Computed values

According to r2SCAN, ScMg2 in Cmcm has a unscreened plasma energy of free electrons of 4.03 eV, a least unscreened plasma energy over polarisations of 3.84 eV, a lowest plasmon of 11.71 eV, a plasmonic quality −ε1/ε2 at 633 nm of 0.39, a sunlight absorbed by an opaque piece of 35 % and a daylight through a 10 nm film of 27 %.
At the r2SCAN level, Ca2Y3Pt2 in C2/m, #12 shows a unscreened plasma energy of free electrons of 2.17 eV, a least unscreened plasma energy over polarisations of 1.64 eV, a lowest plasmon of 11.46 eV, a plasmonic quality −ε1/ε2 at 633 nm of 0.39, a sunlight absorbed by an opaque piece of 42 % and a daylight through a 10 nm film of 35 %.
According to r2SCAN, Sc6SnGe2Te3 in C2/m, #12 has a unscreened plasma energy of free electrons of 2.02 eV, a least unscreened plasma energy over polarisations of 1.91 eV, a lowest plasmon of 16.04 eV, a sunlight absorbed by an opaque piece of 56 %, a daylight through a 10 nm film of 34 % and a width of hyperbolic range of 0.00 eV.
According to r2SCAN, Ni2GeTe in Pmmn, #59 has a unscreened plasma energy of free electrons of 4.98 eV, a least unscreened plasma energy over polarisations of 4.73 eV, a lowest plasmon of 18.45 eV, a plasmonic quality −ε1/ε2 at 633 nm of 0.57, a sunlight absorbed by an opaque piece of 36 % and a daylight through a 10 nm film of 33 %.
At the r2SCAN level, Ti2Cu3Si in P63/mmc, #194 shows a unscreened plasma energy of free electrons of 3.40 eV, a least unscreened plasma energy over polarisations of 3.10 eV, a lowest plasmon of 16.96 eV, a sunlight absorbed by an opaque piece of 42 %, a daylight through a 10 nm film of 23 % and a width of hyperbolic range of 0.00 eV.
At the r2SCAN level, Zr5O2N in C2/c, #15 shows a unscreened plasma energy of free electrons of 1.92 eV, a least unscreened plasma energy over polarisations of 1.43 eV, a lowest plasmon of 15.85 eV, a sunlight absorbed by an opaque piece of 49 %, a daylight through a 10 nm film of 28 % and a width of hyperbolic range of 0.00 eV.
According to r2SCAN, LaPtAl in P-62m, #189 has a unscreened plasma energy of free electrons of 3.00 eV, a least unscreened plasma energy over polarisations of 2.70 eV, a lowest plasmon of 13.82 eV, a sunlight absorbed by an opaque piece of 44 %, a daylight through a 10 nm film of 26 % and a width of hyperbolic range of 0.00 eV.
At the r2SCAN level, Ca2InGa3Al4 in P-4m2, #115 shows a unscreened plasma energy of free electrons of 4.65 eV, a least unscreened plasma energy over polarisations of 1.91 eV, a lowest plasmon of 13.15 eV, a sunlight absorbed by an opaque piece of 39 %, a daylight through a 10 nm film of 14 % and a width of hyperbolic range of 0.21 eV.